Computed values

CdGaON (Pca21, no. 29) by r2SCAN + spin-orbit coupling → valence-band spin splitting 7 meV, k-linear spin-splitting coefficient of the valence band 0.25 eV Å, spin splitting of the conduction band 0.00 meV
Cs2CaGeBr6 (Fm-3m, no. 225) by r2SCAN + spin-orbit coupling → valence-band spin splitting 0.00 meV, k-linear spin-splitting coefficient of the valence band 0.00 eV Å, spin splitting of the conduction band 0.00 meV, spin-splitting coefficient α for conduction electrons 0.00 eV Å
RbCu2TaSe4 (Ama2, no. 40) by r2SCAN + spin-orbit coupling → valence-band spin splitting 0.00 meV, spin splitting of the conduction band 25 meV
Rb3Ca2Br2Cl5 (I4/mmm, no. 139) by r2SCAN + spin-orbit coupling → valence-band spin splitting 0.00 meV, k-linear spin-splitting coefficient of the valence band 0.00 eV Å, spin splitting of the conduction band 0.00 meV, spin-splitting coefficient α for conduction electrons 0.00 eV Å